Simulation summary

With r²SCAN+rVV10, we obtain for AsCaSbSrZn in No. 36 an electron DOS effective mass of 1.0 m₀, a N_c at 300 K of 2.6e+19 cm^-3, a splitting between the lowest and second-lowest conduction bands of 0.73 eV, a valence-band hole effective mass of 0.24 m₀, an effective hole mass for density of states calculations of 0.31 m₀ and an effective valence band density of states (300 K) of 4.4e+18 cm^-3.
With r²SCAN+rVV10, we obtain for AuCl4In in No. 82 an electron DOS effective mass of 0.43 m₀, a N_c at 300 K of 7e+18 cm^-3, a splitting between the lowest and second-lowest conduction bands of 2.31 eV, a valence-band hole effective mass of 5.8 m₀, an effective hole mass for density of states calculations of 10 m₀ and an effective valence band density of states (300 K) of 8.4e+20 cm^-3.
Calculations on Ba2H6Pd in No. 64 with DFT-r2SCAN yield an electron DOS effective mass of 1.2 m₀, a N_c at 300 K of 3.2e+19 cm^-3, a splitting between the lowest and second-lowest conduction bands of 0.00 eV, a valence-band hole effective mass of 0.70 m₀, an effective hole mass for density of states calculations of 9.3 m₀ and an effective valence band density of states (300 K) of 7.2e+20 cm^-3.
Calculations on Ca7Cl12S in No. 148 with r²SCAN+rVV10 yield an electron DOS effective mass of 2.3 m₀, a N_c at 300 K of 9e+19 cm^-3, a splitting between the lowest and second-lowest conduction bands of 0.23 eV, a valence-band hole effective mass of 5.1 m₀, an effective hole mass for density of states calculations of 12 m₀ and an effective valence band density of states (300 K) of 1e+21 cm^-3.
With r²SCAN+rVV10, we obtain for C8H8HgN4S2 in No. 43 an electron DOS effective mass of 5.7 m₀, a N_c at 300 K of 3.4e+20 cm^-3, a splitting between the lowest and second-lowest conduction bands of 0.00 eV, a valence-band hole effective mass of 1.6 m₀, an effective hole mass for density of states calculations of 3.9 m₀ and an effective valence band density of states (300 K) of 1.9e+20 cm^-3.
Calculations on Na2BiSbO4 in C2 with DFT-r2SCAN yield an electron DOS effective mass of 0.44 m₀, a N_c at 300 K of 7.4e+18 cm^-3, a splitting between the lowest and second-lowest conduction bands of 1.64 eV, a valence-band hole effective mass of 1.1 m₀, an effective hole mass for density of states calculations of 1.6 m₀ and an effective valence band density of states (300 K) of 4.9e+19 cm^-3.
Calculations on P4O8 in C2/c with r²SCAN+rVV10 yield an electron DOS effective mass of 3.0 m₀, a N_c at 300 K of 1.3e+20 cm^-3, a splitting between the lowest and second-lowest conduction bands of 0.26 eV, a valence-band hole effective mass of 2.0 m₀, an effective hole mass for density of states calculations of 5.5 m₀ and an effective valence band density of states (300 K) of 3.2e+20 cm^-3.
Calculations on AlO6RuSr in No. 149 with DFT-r2SCAN yield an electron DOS effective mass of 4.6 m₀, a N_c at 300 K of 2.4e+20 cm^-3, a separation between the lowest conduction band and the next one of the same spin of 0.33 eV, a valence-band hole effective mass of 2.5 m₀, an effective hole mass for density of states calculations of 3.7 m₀ and an effective valence band density of states (300 K) of 1.8e+20 cm^-3.